Task: estimate the r2SCAN on r2SCAN+rVV10 geometries result for a W atom (bonded to 5 Cl, and to 3 Rh of the surface) of intact adsorbed WCl5 on pristine rhodium (111) substrate (at a coverage of 1.01/nm²) (remark: includes a rearrangement of the slab; may be in another magnetic state; at best metastable, as a reacted form is lower).
Answer: Bader effective charge of tungsten in the ground state 1.78 e, Bader charge on core-ionised W, counting the hole's positive charge 1.31 e and adsorbate Bader electron gain in the core-hole state (overstates charge transfer) 1.26

Task: estimate the r2SCAN+rVV10 result for Ta(NMe2)5 adsorbed on fluorinated wurtzite ZnO(10-10), with 11.9 F per nm² (non-dissociative adsorption, θ = 0.50 nm⁻²) (remark: the gap nearly closes, so it's sensitive to the cell and method; the surface is metastable, as it has a lower form; a bond of the surface opens).
Answer: Bader charge on the adsorbate (net, positive for electron loss) 0.37 e and shift in the local vacuum level above the surface upon adsorption -1.36 eV

Task: estimate the PBE0-D3(BJ)//ωB97X-D3(BJ) result for the gas-phase dissociative ionization e⁻ + B(NH2)(NHtBu)2 → B(NH2)(NHtBu) + NHtBu⁺ (rearranged) + 2 e⁻ (remark: not checked against measurements).
Answer: 0 K thermochemical threshold energy 9.69 eV

Q: What does RPBE give for diffusion of the pair of substitutional Cu and a vacancy on Ta sites along the (11-22) twin boundary in WC-type TaN (remark: not checked against measurements; not relaxed in its magnetic state)?
A: The lowest-direction migration energy relative to bulk is -0.28 eV and the migration barrier in the easiest direction minus the bulk's, plus the segregation energy is -3.60 eV.

Task: estimate the PBE0-D3(BJ)//ωB97X-D3(BJ) result for the gas-phase dissociative ionization e⁻ + SnCl2(NMe2)2 → SnCl2(NMe2) + NMe2⁺ (rearranged) + 2 e⁻ (remark: not checked against measurements).
Answer: 0 K thermochemical threshold energy 7.84 eV

Q: What does DFT (LDA) give for perovskite SrTiO3 with 6 Ca for Sr and 6 Hf for Ti in 8 formula units (one quasi-random cell, stress-free, space group P1, pseudocubic axes a ≤ b ≤ c) (remark: not checked against measurements; the perovskite cell's tilts and polarity may come from its cation order)?
A: The average cation–anion–cation bond angle between linked octahedra is 149.2 deg and the largest cell-angle deviation Δθ_max from 90° is 1.5 deg.

Task: estimate the ωB97M-V/C-PCM//B3LYP-D4 result for the aqueous cleavage of the Ge-O bond of Ge(OH)3-OSiH3 (a cluster model of SiGe's oxide) by F⁻ (1 further explicit water, etchant at 1 mol/L, associative path) (remark: this method missed its lab check; with so few waters the separated reactants lie too high, so the etchant seems too reactive).
Answer: Gibbs free energy of association of the separated reactants into the reactant complex at 25 °C -16.6 kJ/mol, free energy of the Ge–F bond-forming transition state TS1 relative to the isolated reactants at 25 °C -15.5 kJ/mol, ΔG of the adduct intermediate with respect to the separate reactants at 25 °C -42.9 kJ/mol, ΔG of TS2 vs. separated reactants (Ge–O cleavage, 25 °C) 11.1 kJ/mol and ΔG(separated reactants → product complex) at 25 °C -29.6 kJ/mol

Task: estimate the DFT (r2SCAN) result for a hafnium-on-lanthanum substitution complexed with a zirconium-on-lanthanum substitution in A-lanthana (most stable configuration of each charge state) (remark: not checked against measurements).
Answer: acceptor ionization energy (0/−) 4.15 eV, pressure coefficient of the (0/-1) charge transition level with respect to the valence band edge -17 meV/GPa and pressure coefficient of the (0/-1) transition level relative to the conduction band, as depth below the CBM 19 meV/GPa

Task: estimate the r2SCAN on r2SCAN+rVV10 geometries result for the reaction Zn-O + H2S → Zn-SH + H-O of one molecule with one Zn-O bond in amorphous InGaZnO4 (mean over 3 typical bonds) (remark: the same calculation in r2SCAN+rVV10 missed its lab check on reaction energies; a learned potential made the glass; the search is unsure in glasses with a metal; many such bonds gave no path; at some sites it includes a lasting rearrangement of the glass).
Answer: ΔEr with respect to the isolated gas molecule and the empty glass host (exothermic if < 0) 1.93 eV

Task: estimate the ωB97M-V/SMD//B3LYP-D4 result for the aqueous oxidation of the Si-Si bond of SiH2(OH)-SiH3 (a cluster model of silicon) by ClO⁻ (3 further explicit waters, etchant at 1 mol/L, one-step oxidation) (remark: this method missed its lab check).
Answer: Gibbs free energy of association of the separated reactants into the reactant complex at 25 °C 19.9 kJ/mol, Gibbs energy of the transition state relative to the separated reactants (2 Si-O bonds form, Si-Si breaks and O-Cl breaks, 25 °C) 36.9 kJ/mol and ΔG(separated reactants → product complex) at 25 °C -497.6 kJ/mol

Q: What does RPBE//rev-vdW-DF2 give for the surface step SiH₃Cl* → SiH₃* + Cl* on the Ni termination of δ-Ni₂Si(100) (cell axes b < a < c) covered beforehand with 5.7 CO per nm² (1.05 nm² surface supercell) (remark: the barrier may be too high, as the path starts above the reactants' lowest state; the layer rearranges into a higher form than its reference, and a lower one may exist; no saddle was found on the path)?
A: The apparent activation energy along the proposed path, relative to the reactant in the gas phase is 0.79 eV and the E_top − E_top(clean surface) for the proposed reaction path, both vs. gas phase is 1.19 eV.

Q: What does r2SCAN+rVV10 give for one Co adatom on 0.25 ML N/Cu(111) (remark: this method missed its lab check on metal adatoms; the adatom is metastable, as it's lower once it enters or rearranges the surface; functionals disagree on its spin; the added element's arrangement is assumed)?
A: The adsorption energy relative to the free atom (negative = bound) is -5.219 eV.